Computed values

* freestanding Hf0.5Zr0.5O2 membrane with (010) faces and 4 cation layers, derived from the polar oIII polymorph (Pca2_1), P ∥ c, alt. Hf/Zr planes, O swapped for 2 F on both sides, 2× per side per 27 Å²: LDA on r²SCAN+rVV10 geometries (remark: not checked against measurements; the bare film is only metastable; it may have no barrier to the lower form; only metastable) energy change from the bare film (per O replaced by 2 F, taking up HF and giving off H2O, negative if favorable) -2.510 eV
* freestanding ZrO2 membrane with (100) faces and 6 cation layers, derived from the antipolar orthorhombic Pbca polymorph, hkl in the 10.1 × 5.3 × 5.1 Å cell setting, 2 H2O/27 Å² adsorbed on each face: r²SCAN on r²SCAN+rVV10 geometries (remark: the same calculation in r2SCAN+rVV10 missed its lab check; the bare film is only metastable) energy change from the bare film (per H2O taken up, negative if favorable) -1.682 eV
* a free-standing (010) film of 2 cation layers cut from polar orthorhombic (Pca21) HfO2, polar axis c, with 2 × (O replaced by 2 F) on each face per 26 Å² cell: PBEsol on r²SCAN+rVV10 geometries (remark: not checked against measurements; the bare film is only metastable; it may have no barrier to the lower form; only metastable) energy change from the bare film (per O replaced by 2 F, taking up HF and giving off H2O, negative if favorable) -2.150 eV